[r2SCAN] 4H-SiC in P63mc, Ga on Si's site next to Ga on Si's site, 4H polytype, charge 0, on the Si site with 4 C at 1.89 to 1.90 Å, atom: C with 2 Si at 1.82 to 1.83 Å and 2 Ga at 1.99 to 2.04 Å, 2.0 Å from the defect (remark: the ground state's spin is unsure): C Bader charge q (ground state) = -2.08 e